Ni2Pd9Te (P4/mmm, tetragonal), Mn substitutional on Pd (Mn_Pd) (site 2 of 4), 1 in 18; r²SCAN+rVV10 (remark: doubtful: it includes the strain energy of another functional's geometry); substitution energy: -1.5 eV
V10Si6C (P-31m, trigonal), W substitutional on vanadium (W_V) (site 3 of 3), 1 in 20; PET-OMAD-S (machine-learned potential); substitution energy: 0.5 eV
Ta2NbV2N5 (P3m1), Ti substituting for V (site 1 of 2), 1 in 8; PBEsol; substitution energy: -0.8 eV
Co7Ti4Ge6 (Im-3m, cubic), Ga substitutional on Ti (Ga_Ti), 1 in 8; r²SCAN+SOC (remark: doubtful: it includes the strain energy of another functional's geometry); substitution energy: 2.1 eV